| formula | space group | case | theory | remark | result |
|---|---|---|---|---|---|
| CdMg3Te4 | Pmm2 | - | HSE06 | - | isotropic aggregate VS 1.804 km/s; Debye temperature from elastic constants 185.8 K |
| Al4PAs2Sb | R3m | - | HISS+SOC | - | average volume per atom 23.5 Å3/atom |
| MgHf2In | Fm-3m | - | PET-OMAD-S (machine-learned potential) | - | softest optical mode frequency at q = 0 (negative if unstable) 108.1 cm^-1 |
| zincblende SiGe | - | under biaxial strain of +3.6% in the (111) plane | HSE06 | - | average volume per atom 22.6 Å3/atom |
| Ti2RhAl3 | P3m1 | - | PBEsol | - | softest optical mode frequency at q = 0 (negative if unstable) 52.00 cm^-1 |
| Nb2WMo | F-43m | - | PBEsol | - | electronic density of states near the Fermi level (within about 0.2 eV) 0.614 states/eV per atom; average band velocity magnitude at EF 7.824 10⁵ m/s |
| Si5C2Ge3 | R3m | under an applied pressure of 2 GPa | r2SCAN+SOC | - | electronic density of states near the Fermi level (within about 0.2 eV) 0.114 states/eV per atom |
| Zr2TiS2Se4 | P3m1 | - | TASK | doubtful | electron effective mass m* 0.46 m_e |
| HfAu4Zn | P-1 | - | optB88-vdW | - | electronic density of states near the Fermi level (within about 0.4 eV) 0.314 states/eV per atom |
| SrCa2S3 | P-3m1 | - | DD-RSH-CAM | - | computed VBM–CBM gap 4.02 eV |
| Cs2LiInF6 | P-3m1 | - | PBEsol | without LO-TO splitting | maximum zone-center phonon frequency (no LO-TO splitting) 504 cm^-1 |
| HfMoS3Te | P3m1 | cell parameters taken from TiMoS3Te | revTPSS | - | electronic density of states near the Fermi level (within about 0.2 eV) 0.287 states/eV per atom |